{"formula": "monoclinic calcium protactinium zirconium phosphide (Ca₃PaZr₂P₆)", "sg": "No. 12", "xc": "r2SCAN", "enthalpy of formation [eV/atom]": -1.5}
{"formula": "rhombohedral O₁₂Rb₂TaTe₃", "sg": "No. 166", "xc": "r2SCAN", "enthalpy of formation [eV/atom]": -1.7}
{"formula": "orthorhombic strontium scandium arsenide (Sr₃ScAs₃)", "sg": "No. 64", "xc": "r2SCAN+rVV10", "enthalpy of formation [eV/atom]": -1.4}
{"formula": "cubic intermetallic PtBi₃", "sg": "No. 204", "xc": "r2SCAN+rVV10", "enthalpy of formation [eV/atom]": -0.1}